Computed values

| Compound | Case | Method | Remark | ²⁵Mg quadrupolar coupling constant C$_Q$ [MHz] | Atomic spin population (Voronoi partitioning) [electrons] |
|---|---|---|---|---|---|
| MgO | defect pair of a B dopant on a Mg site and a N dopant on an O site ($\mathrm{B_{Mg}}$–$\mathrm{N_{O}}$), charge +1, spin 1/2, about Cs symmetry, nucleus: Mg with 5 O at 1.99 to 2.18 Å, 1 N at 2.23 Å and 1 B at 2.46 Å, 2.23 Å from the atom with the most spin, mean of 2 alike | PBEsol on HSE06 geometries | this charge is never the stable one | 1.91 | 0.009 |